{"formula": "gas-phase reaction HfCp2Cl2 + SiH3NHSiH3 → Hf(N(SiH3)2)Cp2Cl + HCl", "case": "second reactant: a molecular model of an imide bridge; surface modeled: silicon nitride", "xc": "transition-state theory with Eckart tunneling on r²SCAN-D4//ωB97X-D3(BJ)", "remark": "not checked against measurements", "log10 rate constant (cm3 molecule-1 s-1, 100 °C, high-P limit)": -25.7, "log10 rate constant (cm3 molecule-1 s-1, 200 °C, high-P limit)": -23.7, "log10 rate constant (cm3 molecule-1 s-1, 300 °C, high-P limit)": -22.5, "log10 rate constant (cm3 molecule-1 s-1, 400 °C, high-P limit)": -21.5}
{"formula": "gas-phase abstraction reaction of Al(CH₃)₂Cl with CH₃ to give Al(CH₂)(CH₃)Cl and CH₄", "xc": "transition-state theory with Eckart tunneling on PW6B95-D3(BJ)//ωB97X-D3(BJ)", "log10 rate constant (cm3 molecule-1 s-1, 100 °C, high-P limit)": -17.3, "log10 rate constant (cm3 molecule-1 s-1, 200 °C, high-P limit)": -16.5, "log10 rate constant (cm3 molecule-1 s-1, 300 °C, high-P limit)": -15.9, "log10 rate constant (cm3 molecule-1 s-1, 400 °C, high-P limit)": -15.4}
{"formula": "the gas-phase silylation SiH3N(CH3)2 + SiH4 → Si2H6 + HN(CH3)2", "xc": "transition-state theory with Eckart tunneling on ωB97M-V//ωB97X-D3(BJ)", "remark": "not checked against measurements", "log10 rate constant (cm3 molecule-1 s-1, 100 °C, high-P limit)": -37.6, "log10 rate constant (cm3 molecule-1 s-1, 200 °C, high-P limit)": -32.3, "log10 rate constant (cm3 molecule-1 s-1, 300 °C, high-P limit)": -28.8, "log10 rate constant (cm3 molecule-1 s-1, 400 °C, high-P limit)": -26.4}